Calculated properties

| Compound | Space group | Method | Bulk modulus [GPa] |
|---|---|---|---|
| tetragonal BaLi₂AsP | No. 107 | PBEsol | 45 |
| YCu2Ga2 | I4/mmm | MACE-MPA-0 (machine-learned potential) | 89 |